| compound | case | theory | remark | axial ¹⁸¹Ta hyperfine coupling b (A∥ = a + 2b) [MHz] |
|---|---|---|---|---|
| monoclinic hafnium dioxide | C_O–Ta_Hf complex, charge 0, spin 1/2, on the O site with 4 Hf at a mean 2.20 Å, about C1 symmetry, nucleus: Ta with 6 O at 1.96 to 2.26 Å and 1 C at 2.03 Å, part of the defect, 2.03 Å from the atom with the most spin | PBEsol on HSE06 geometries | transition-metal guests' couplings missed their lab check; this charge is never the stable one; the isotropic part lacks core polarization | 4.00 |